First-principles data

| Formula | Symmetry | System | Method | Remark | Result |
|---|---|---|---|---|---|
| Pb2ZrTiO6 | R3m | substitutional Gd on the Ti site | DFT-HSE06 | this charge state isn't settled | distance from the Gd atom to its nearest neighbour, O (charge 0) 2.18 Å; displacement of the Gd atom from the lattice site (charge 0) 0.12 Å; distance from the Gd atom to its nearest neighbour, O (charge -1) 2.17 Å; displacement of the Gd atom from the lattice site (charge -1) 0.01 Å |
| zircon-type HfSiO4 | - | substitutional Gd on the Hf site | DFT-r2SCAN | - | distance from the Gd atom to its nearest neighbour, O (charge 0) 2.17 Å; displacement of the Gd atom from the lattice site (charge 0) 0.09 Å |
| anatase TiO2 | I41/amd | substitutional Gd on the Ti site | DD-RSH-CAM | - | distance from the Gd atom to its nearest neighbour, O (charge +2) 2.12 Å; displacement of the Gd atom from the lattice site (charge +2) 0.13 Å; distance from the Gd atom to its nearest neighbour, O (charge +1) 2.16 Å; displacement of the Gd atom from the lattice site (charge +1) 0.16 Å |
| ceria (CeO2) | Fm-3m | substitutional Gd on the Ce site | DD-RSH-CAM | - | distance from the Gd atom to its nearest neighbour, O (charge +3) 2.21 Å; displacement of the Gd atom from the lattice site (charge +3) 0.41 Å; distance from the Gd atom to its nearest neighbour, O (charge +2) 2.23 Å; displacement of the Gd atom from the lattice site (charge +2) 0.37 Å; distance from the Gd atom to its nearest neighbour, O (charge -1) 2.42 Å; displacement of the Gd atom from the lattice site (charge -1) 0.00 Å |